Computed values

Task: estimate the r²SCAN result for wurtzite-type GaN containing Si at 6.25% of cation sites and charge-balancing cation vacancies at 2.08% of cation sites (zero stress, single Ga44Si3N48 SQS, homogeneous polarization switching via the nonpolar h-BN-like phase) (remark: the same calculation in r2SCAN+rVV10 missed its lab check; real films switch at far lower fields).
Answer: ideal coercive field from the steepest point of the switching energy profile, forward 39.3 MV/cm and intrinsic coercive field for backward switching, from the steepest slope of the energy path 39.0 MV/cm

Task: estimate the LDA result for polar orthorhombic (Pca21) ZrO2 with La on 12.5% of the cation sites and Nb on 12.5% of the cation sites (stress-free, one quasi-random Zr24La4Nb4O64 cell, uniform polarization reversal through the tetragonal structure) (remark: the same calculation in r2SCAN+rVV10 missed its lab check; the polar phase is strongly distorted; real films switch at far lower fields).
Answer: ideal coercive field from the steepest point of the switching energy profile, forward 6.6 MV/cm and intrinsic coercive field for backward switching, from the steepest slope of the energy path 6.7 MV/cm

Task: estimate the r²SCAN result for wurtzite ZnO doped with 33.3% Mg on the cation sites ((0001) film, +3% biaxial strain, Zn32Mg16O48 SQS cell, homogeneous polarization switching via the h-BN-like structure) (remark: the same calculation in r2SCAN+rVV10 missed its lab check; real films switch at far lower fields).
Answer: ideal coercive field from the steepest point of the switching energy profile, forward 9.8 MV/cm and intrinsic coercive field for backward switching, from the steepest slope of the energy path 9.8 MV/cm

Q: What does LDA give for Ce-doped polar orthorhombic HfO2 (Pca2₁) with Ce on 6.25% of cation sites (Hf30Ce2O64 SQS (one configuration), (001) film strained biaxially by +2%, collective polarization reversal, anions crossing the cation planes, Pbcm-mediated) (remark: the same calculation in r2SCAN+rVV10 missed its lab check; real films switch at far lower fields)?
A: The ideal coercive field from the steepest point of the switching energy profile, forward is 16.3 MV/cm and the intrinsic coercive field for backward switching, from the steepest slope of the energy path is 16.3 MV/cm.

Q: What does r²SCAN give for vacancy-compensated Sc-doped Pca2₁ Hf0.5Zr0.5O2, Sc on 6.25% of cation sites and vacancies on 1.56% of O sites (-2% biaxially strained (001) film, disorder represented by a single Hf15Zr15Sc2O63 SQS, concerted polarization flip, polar and spacer layers exchanging roles) (remark: the same calculation in r2SCAN+rVV10 missed its lab check; real films switch at far lower fields)?
A: The ideal coercive field from the steepest point of the switching energy profile, forward is 11.8 MV/cm and the intrinsic coercive field for backward switching, from the steepest slope of the energy path is 11.0 MV/cm.

Task: estimate the r²SCAN result for wurtzite Al0.67Sc0.33N doped with 2.08% La on the cation sites (zero stress, single Al31Sc16LaN48 SQS, homogeneous polarization switching via the nonpolar h-BN-like phase) (remark: the same calculation in r2SCAN+rVV10 missed its lab check; real films switch at far lower fields).
Answer: ideal coercive field from the steepest point of the switching energy profile, forward 15.4 MV/cm and intrinsic coercive field for backward switching, from the steepest slope of the energy path 15.7 MV/cm

Task: estimate the r2SCAN+rVV10 result for ZrO2 (polar orthorhombic, No. 29) doped with In and Nb on 12.5% and 12.5% of the cation sites respectively (σ = 0, Zr24In4Nb4O64 SQS (one configuration), homogeneous P reversal through P4_2/nmc) (remark: this method missed its lab check; real films switch at far lower fields).
Answer: ideal coercive field from the steepest point of the switching energy profile, forward 7.0 MV/cm and intrinsic coercive field for backward switching, from the steepest slope of the energy path 9.6 MV/cm

Task: estimate the LDA result for wurtzite Ga0.75Sc0.25N with La on 12.5% of the cation sites (stress-free, one quasi-random Ga30Sc12La6N48 cell, uniform polarization reversal through the layered hexagonal structure) (remark: the same calculation in r2SCAN+rVV10 missed its lab check; real films switch at far lower fields).
Answer: ideal coercive field from the steepest point of the switching energy profile, forward 19.8 MV/cm and intrinsic coercive field for backward switching, from the steepest slope of the energy path 21.0 MV/cm

Task: estimate the r2SCAN+rVV10 result for polar orthorhombic (Pca21) ZrO2 with 6.25% Si on the cation sites, the dopants filling adjacent cation planes in turn, normal to the b axis (polarization flipped uniformly in a stress-free Zr30Si2O64 cell, Pbcm route with oxygen moving to the other side of the cation planes) (remark: this method missed its lab check; real films switch at far lower fields).
Answer: ideal coercive field from the steepest point of the switching energy profile, forward 21.9 MV/cm and intrinsic coercive field for backward switching, from the steepest slope of the energy path 21.9 MV/cm

Q: What does LDA give for wurtzite AlN doped with 33.3% Y on the cation sites (zero stress, single Al32Y16N48 SQS, homogeneous polarization switching via the nonpolar h-BN-like phase) (remark: the same calculation in r2SCAN+rVV10 missed its lab check; real films switch at far lower fields)?
A: The ideal coercive field from the steepest point of the switching energy profile, forward is 19.8 MV/cm and the intrinsic coercive field for backward switching, from the steepest slope of the energy path is 21.2 MV/cm.

Task: estimate the r2SCAN+rVV10 result for polar orthorhombic (Pca21) Hf0.5Zr0.5O2 with Ga on 6.25% of the cation sites and compensating vacancies on 1.56% of the O sites ((111) film at -1% biaxial strain, one quasi-random Hf15Zr15Ga2O63 cell, uniform polarization reversal with the polar and spacer layers swapping roles) (remark: this method missed its lab check; real films switch at far lower fields).
Answer: ideal coercive field from the steepest point of the switching energy profile, forward 6.5 MV/cm and intrinsic coercive field for backward switching, from the steepest slope of the energy path 5.9 MV/cm

Q: What does GGA-PBEsol give for polar orthorhombic (Pca21) Hf0.25Zr0.75O2 with Ce on 6.25% of the cation sites (stress-free, one quasi-random Zr23Hf7Ce2O64 cell, uniform polarization reversal with the polar and spacer layers swapping roles) (remark: the same calculation in r2SCAN+rVV10 missed its lab check; another path to the same state is lower; real films switch at far lower fields)?
A: The ideal coercive field from the steepest point of the switching energy profile, forward is 15.5 MV/cm and the intrinsic coercive field for backward switching, from the steepest slope of the energy path is 15.5 MV/cm.

Q: What does LDA give for polar orthorhombic (Pca21) Hf0.25Zr0.75O2 with uncompensated vacancies on 1.56% of the O sites (stress-free, one quasi-random Zr24Hf8O63 cell, uniform polarization reversal through the tetragonal structure) (remark: the same calculation in r2SCAN+rVV10 missed its lab check; real films switch at far lower fields)?
A: The ideal coercive field from the steepest point of the switching energy profile, forward is 12.6 MV/cm and the intrinsic coercive field for backward switching, from the steepest slope of the energy path is 13.0 MV/cm.

Task: estimate the GGA-PBEsol result for polar orthorhombic (space group No. 29) ZrO2 co-substituted with Y (3.12% of cation sites) and Sc (3.12% of cation sites) plus compensating O-site vacancies (1.56% of O sites) (unstressed, one Zr30YScO63 SQS, uniform polarization inversion, SA-type oxygen displacement across the cation planes, Pbcm structure on the path) (remark: the same calculation in r2SCAN+rVV10 missed its lab check; real films switch at far lower fields).
Answer: ideal coercive field from the steepest point of the switching energy profile, forward 15.2 MV/cm and intrinsic coercive field for backward switching, from the steepest slope of the energy path 14.8 MV/cm

Q: What does LDA give for HfO2 (polar orthorhombic, No. 29) doped with Y and Ta on 12.5% and 12.5% of the cation sites respectively (σ = 0, Hf24Y4Ta4O64 SQS (one configuration), homogeneous P reversal through P4_2/nmc) (remark: the same calculation in r2SCAN+rVV10 missed its lab check; real films switch at far lower fields)?
A: The ideal coercive field from the steepest point of the switching energy profile, forward is 13.5 MV/cm and the intrinsic coercive field for backward switching, from the steepest slope of the energy path is 14.8 MV/cm.

Task: estimate the GGA-PBEsol result for polar orthorhombic (Pca21) ZrO2 with Gd on 3.12% of the cation sites and Ta on 3.12% of the cation sites (stress-free, one quasi-random Zr30GdTaO64 cell, uniform polarization reversal through the tetragonal structure) (remark: the same calculation in r2SCAN+rVV10 missed its lab check; real films switch at far lower fields).
Answer: ideal coercive field from the steepest point of the switching energy profile, forward 10.5 MV/cm and intrinsic coercive field for backward switching, from the steepest slope of the energy path 10.2 MV/cm

Q: What does r2SCAN+rVV10 give for polar orthorhombic (Pca21) ZrO2 with Gd on 6.25% of the cation sites and F on 3.12% of the anion sites (stress-free, one quasi-random Zr30Gd2O62F2 cell, uniform polarization reversal through the tetragonal structure) (remark: this method missed its lab check; real films switch at far lower fields)?
A: The ideal coercive field from the steepest point of the switching energy profile, forward is 9.0 MV/cm and the intrinsic coercive field for backward switching, from the steepest slope of the energy path is 8.8 MV/cm.

Task: estimate the GGA-PBEsol result for wurtzite AlN co-doped with Zn (4.17% of cation sites) and V (2.08% of cation sites) (zero stress, single Al45Zn2VN48 SQS, homogeneous polarization switching via the nonpolar h-BN-like phase) (remark: the same calculation in r2SCAN+rVV10 missed its lab check; real films switch at far lower fields).
Answer: ideal coercive field from the steepest point of the switching energy profile, forward 25.5 MV/cm and intrinsic coercive field for backward switching, from the steepest slope of the energy path 25.5 MV/cm

Task: estimate the r2SCAN+rVV10 result for polar orthorhombic (Pca21) HfO2 with uncompensated vacancies on 3.12% of the O sites ((111) film at -2% biaxial strain, Hf32O62 cell, uniform polarization reversal with oxygen crossing the cation planes, through Pbcm) (remark: this method missed its lab check; real films switch at far lower fields).
Answer: ideal coercive field from the steepest point of the switching energy profile, forward 15.0 MV/cm and intrinsic coercive field for backward switching, from the steepest slope of the energy path 15.0 MV/cm

Q: What does LDA give for Hf0.5Zr0.5O2 (polar orthorhombic, No. 29) doped with In and Ta on 3.12% and 3.12% of the cation sites respectively (unstressed, one Hf15Zr15InTaO64 SQS, uniform polarization inversion, SA-type oxygen displacement across the cation planes, Pbcm structure on the path) (remark: the same calculation in r2SCAN+rVV10 missed its lab check; real films switch at far lower fields)?
A: The ideal coercive field from the steepest point of the switching energy profile, forward is 16.6 MV/cm and the intrinsic coercive field for backward switching, from the steepest slope of the energy path is 16.8 MV/cm.

Task: estimate the LDA result for wurtzite ZnO doped with 50% Mg on the cation sites ((0001) film, -1% biaxial strain, Zn24Mg24O48 SQS cell, homogeneous polarization switching via the h-BN-like structure) (remark: the same calculation in r2SCAN+rVV10 missed its lab check; real films switch at far lower fields).
Answer: ideal coercive field from the steepest point of the switching energy profile, forward 27.9 MV/cm and intrinsic coercive field for backward switching, from the steepest slope of the energy path 27.8 MV/cm

Task: estimate the r2SCAN+rVV10 result for Ce-doped polar orthorhombic Hf0.5Zr0.5O2 (Pca2₁) with Ce on 6.25% of cation sites (Hf15Zr15Ce2O64 SQS (one configuration), (111) film strained biaxially by +1%, collective polarization reversal, anions crossing the cation planes, Pbcm-mediated) (remark: this method missed its lab check; real films switch at far lower fields).
Answer: ideal coercive field from the steepest point of the switching energy profile, forward 15.4 MV/cm and intrinsic coercive field for backward switching, from the steepest slope of the energy path 15.8 MV/cm

Q: What does r²SCAN give for vacancy-compensated Y-doped Pca2₁ Hf0.5Zr0.5O2, Y on 6.25% of cation sites and vacancies on 1.56% of O sites (uniform switching through the tetragonal structure, (001) film, ε_biax = -3%, one quasirandom Hf15Zr15Y2O63 cell) (remark: the same calculation in r2SCAN+rVV10 missed its lab check; real films switch at far lower fields)?
A: The ideal coercive field from the steepest point of the switching energy profile, forward is 10.7 MV/cm and the intrinsic coercive field for backward switching, from the steepest slope of the energy path is 8.3 MV/cm.

Q: What does r2SCAN+rVV10 give for Ti-doped polar orthorhombic ZrO2 (Pca2₁) with Ti on 6.25% of cation sites (all stresses relaxed to zero, one SQS model Zr30Ti2O64, homogeneous (not domain-wall) switching with polar and spacer layers swapped) (remark: this method missed its lab check; another path to the same state is lower; real films switch at far lower fields)?
A: The ideal coercive field from the steepest point of the switching energy profile, forward is 13.3 MV/cm and the intrinsic coercive field for backward switching, from the steepest slope of the energy path is 13.3 MV/cm.

Task: estimate the r2SCAN+rVV10 result for vacancy-compensated Sc-doped Pca2₁ ZrO2, Sc on 6.25% of cation sites and vacancies on 1.56% of O sites (Zr30Sc2O63 SQS (one configuration), (111) film strained biaxially by -1%, collective polarization reversal, anions crossing the cation planes, Pbcm-mediated) (remark: this method missed its lab check; real films switch at far lower fields).
Answer: ideal coercive field from the steepest point of the switching energy profile, forward 14.6 MV/cm and intrinsic coercive field for backward switching, from the steepest slope of the energy path 13.9 MV/cm

Q: What does LDA give for polar orthorhombic (Pca21) ZrO2 with Y on 6.25% of the cation sites, Ti on 3.12% of the cation sites and compensating vacancies on 1.56% of the O sites (stress-free, one quasi-random Zr29Y2TiO63 cell, uniform polarization reversal through the tetragonal structure) (remark: the same calculation in r2SCAN+rVV10 missed its lab check; real films switch at far lower fields)?
A: The ideal coercive field from the steepest point of the switching energy profile, forward is 9.1 MV/cm and the intrinsic coercive field for backward switching, from the steepest slope of the energy path is 8.7 MV/cm.

Q: What does GGA-PBEsol give for vacancy-compensated Y-doped Pca2₁ ZrO2, Y on 6.25% of cation sites and vacancies on 1.56% of O sites (Zr30Y2O63 SQS (one configuration), (001) film strained biaxially by +1%, collective polarization reversal, anions crossing the cation planes, Pbcm-mediated) (remark: the same calculation in r2SCAN+rVV10 missed its lab check; real films switch at far lower fields)?
A: The ideal coercive field from the steepest point of the switching energy profile, forward is 15.3 MV/cm and the intrinsic coercive field for backward switching, from the steepest slope of the energy path is 14.7 MV/cm.

Task: estimate the GGA-PBEsol result for polar orthorhombic Hf0.5Zr0.5O2 doped with 6.25% Y (cation-site basis) with both compensating (1.56%) and uncompensated (3.12%) vacancies on the O sites (σ = 0, Hf15Zr15Y2O61 SQS (one configuration), homogeneous P reversal through P4_2/nmc) (remark: the same calculation in r2SCAN+rVV10 missed its lab check; real films switch at far lower fields).
Answer: ideal coercive field from the steepest point of the switching energy profile, forward 8.9 MV/cm and intrinsic coercive field for backward switching, from the steepest slope of the energy path 7.4 MV/cm

Task: estimate the r²SCAN result for Si-doped polar orthorhombic Hf0.5Zr0.5O2 (Pca2₁) with Si on 6.25% of cation sites (unstressed, one Hf15Zr15Si2O64 SQS, uniform polarization inversion, SA-type oxygen displacement across the cation planes, Pbcm structure on the path) (remark: the same calculation in r2SCAN+rVV10 missed its lab check; real films switch at far lower fields).
Answer: ideal coercive field from the steepest point of the switching energy profile, forward 20.1 MV/cm and intrinsic coercive field for backward switching, from the steepest slope of the energy path 19.5 MV/cm

Task: estimate the r2SCAN+rVV10 result for polar orthorhombic (Pca21) HfO2 with La on 3.12% of the cation sites, Gd on 3.12% of the cation sites and compensating vacancies on 1.56% of the O sites (stress-free, one quasi-random Hf30LaGdO63 cell, uniform polarization reversal with oxygen crossing the cation planes, through Pbcm) (remark: this method missed its lab check; real films switch at far lower fields).
Answer: ideal coercive field from the steepest point of the switching energy profile, forward 17.8 MV/cm and intrinsic coercive field for backward switching, from the steepest slope of the energy path 18.0 MV/cm

Task: estimate the GGA-PBEsol result for wurtzite ZnO with Na on 25% of the cation sites and Ga on 25% of the cation sites (stress-free, one quasi-random Zn24Na12Ga12O48 cell, uniform polarization reversal through the layered hexagonal structure) (remark: the same calculation in r2SCAN+rVV10 missed its lab check; real films switch at far lower fields).
Answer: ideal coercive field from the steepest point of the switching energy profile, forward 13.9 MV/cm and intrinsic coercive field for backward switching, from the steepest slope of the energy path 13.5 MV/cm

Q: What does r²SCAN give for vacancy-compensated Mg-doped Pca2₁ ZrO2, Mg on 9.38% of cation sites and vacancies on 4.69% of O sites (unstressed, one Zr29Mg3O61 SQS, uniform polarization inversion, SA-type oxygen displacement across the cation planes, Pbcm structure on the path) (remark: the same calculation in r2SCAN+rVV10 missed its lab check; a more distorted form of the stress-free polar phase is lower; real films switch at far lower fields)?
A: The ideal coercive field from the steepest point of the switching energy profile, forward is 17.1 MV/cm and the intrinsic coercive field for backward switching, from the steepest slope of the energy path is 12.7 MV/cm.